tetragonal K2H2S (I4/mmm) was studied in r2SCAN shifted to the HSE06 gap, where its refractive index at 589 nm (across c) equals 1.77 and its refractive index at 589 nm (along c) equals 1.91.

Within r2SCAN shifted to the HSE06 gap with spin–orbit coupling, orthorhombic LaYTe3 (Pnma) is found to have a refractive index at 589 nm (along a) of 3.70, a refractive index at 589 nm (along b) of 3.79 and a refractive index at 589 nm (along c) of 3.64.

NaCuPO4 (P212121) was studied in r2SCAN shifted to the HSE06 gap, where its refractive index at 589 nm (along a) equals 1.71, its refractive index at 589 nm (along b) equals 1.68 and its refractive index at 589 nm (along c) equals 1.73.

monoclinic KY(SeO4)2 (C2/m) was studied in r2SCAN shifted to the HSE06 gap, where its refractive index at 589 nm (nearly perpendicular to the bc plane) equals 1.62, its refractive index at 589 nm (along b) equals 1.62 and its refractive index at 589 nm (at 5° from c) equals 1.65.

AgNiCoF6 (C2/c) was studied in r2SCAN+U shifted to the HSE06 gap, where its refractive index at 589 nm (at 43° from c) equals 0.82, its refractive index at 589 nm (at 42° from a) equals 1.51 and its refractive index at 589 nm (along b) equals 2.27.

Within r2SCAN shifted to the HSE06 gap, stannite Cu2CdGeSe4 (I-42m) is found to have a refractive index at 589 nm (across c) of 3.54 and a refractive index at 589 nm (along c) of 3.74.

Within r2SCAN+rVV10 shifted to the HSE06 gap, rhombohedral Bi2SnTe4 (R-3m) is found to have a refractive index at 589 nm (across c) of 4.94 and a refractive index at 589 nm (along c) of 5.32.

TlCuMn2Cl8 (P-3) was studied in r2SCAN+U+rVV10 shifted to the HSE06 gap, where its refractive index at 589 nm (across c) equals 1.49 and its refractive index at 589 nm (along c) equals 1.47.

monoclinic KSnVO5 (C2/c) was studied in r2SCAN shifted to the HSE06 gap, where its refractive index at 589 nm (at 23° from a) equals 1.94, its refractive index at 589 nm (at 47° from c) equals 1.98 and its refractive index at 589 nm (along b) equals 2.03.

Tl2Sc2UTe6 (C2/m) was studied in r2SCAN+rVV10 shifted to the HSE06 gap, where its refractive index at 589 nm (nearly perpendicular to the ab plane) equals 3.40, its refractive index at 589 nm (at 45° from a) equals 3.56 and its refractive index at 589 nm (at 44° from b) equals 3.75.

Within r2SCAN+U shifted to the HSE06 gap, monoclinic CoGa2F9 (C2/m) is found to have a refractive index at 589 nm (along b) of 1.47, a refractive index at 589 nm (at 36° from c) of 1.47 and a refractive index at 589 nm (at 37° from a) of 1.53.

BaGeTeO6 (P-31c) was studied in r2SCAN shifted to the HSE06 gap, where its refractive index at 589 nm (across c) equals 1.82 and its refractive index at 589 nm (along c) equals 1.79.